crystal  space group  system  method  computed band-gap energy [eV]
Ga$_2$AlAs$_3$  Imm2, no. 44  +1.6% biaxial strain in the (001) plane, other dimensions held  HSE06@PBE  1.29